DFT results

GGA-PBE run on TaNbWC3 (Imm2), (010) surface, 8.9 Å film finished: DOS near EF (about ±0.2 eV) = 0.615 states/eV per atom
WC run on 3R-TaS2 (R3m), sheet, 1 layer finished: theoretical band gap = 0.00 eV